Computed values

Formula & Symmetry & System & Theory & Remark & Result \\
\hline
tetragonal CuAuZr2 & No. 123 & - & HSE & - & calculated energy gap 0.00 eV \\
VMoGe4 & C2/m & - & r²SCAN & - & electronic density of states near the Fermi level (within about 0.2 eV) 0.381 states/eV per atom \\
rhombohedral GeNb3C3Sn & No. 160 & - & r²SCAN & - & electronic density of states near the Fermi level (within about 0.2 eV) 0.617 states/eV per atom \\
orthorhombic ordered In0.25Al0.75N & No. 38 & (001)-plane biaxial strain: +3%, cell clamped out of plane & HSE12 & - & calculated E_g^dir 3.283 eV \\
rhombohedral TlCdF6 & No. 148 & - & r²SCAN & doubtful & lattice parameter along the a axis 5.565 Å; unit-cell parameter c 14.95 Å \\
MgNbN2 & R-3m & - & HSE & - & calculated energy gap 0.00 eV \\
hexagonal diplatinum silicide & - & - & MS2 & - & electronic density of states near the Fermi level (within about 0.2 eV) 0.206 states/eV per atom \\
orthorhombic ordered Sc0.75In0.25N & No. 47 & - & r²SCAN & - & largest Sc–ligand distance in the first coordination shell 2.280 Å \\
Ca3GaO & Pm-3m & +1.6% biaxial strain in the (001) plane & LDA & doubtful & lowest optical phonon frequency at Γ (imaginary shown as negative) 106.8 1/cm \\
Cu5Al & Cmmm & - & LDA & doubtful: it includes the strain energy of another functional's geometry & E_f -0.13 eV per atom \\
orthorhombic InTi2Hf3 & No. 65 & under 6 GPa pressure & r²SCAN+D3(BJ) & - & cell volume per atom 19.1 Å^3/atom \\
ZrTeHCl & R3m & - & DD-RSH-CAM & - & calculated E_g^dir 2.616 eV \\
hexagonal Nb2TaC3 & No. 187 & - & AM05 & doubtful: it includes the strain energy of another functional's geometry & E_f -0.20 eV per atom \\
W & Pm-3n & +1.2% biaxial strain in the (110) plane & GGA-PBEsol & - & lowest optical phonon frequency at Γ (imaginary shown as negative) 95.70 1/cm \\
orthorhombic ordered In0.5Ga0.5P0.75Sb0.25 & No. 38 & - & GGA-PBEsol & - & G_VRH 33.71 GPa; aggregate Young's modulus Y (VRH) 86.13 GPa; Poisson's ratio (Hill) 0.278; hardness (Vickers, empirical estimate) 5.090 GPa; longitudinal sound speed in the polycrystalline material 4.725 km/s; transverse elastic wave velocity in the polycrystal 2.622 km/s \\
Cs4H4SeS3 & Cm & - & r²SCAN & doubtful & hole effective mass (harmonic mean over directions) 1.268 m0 \\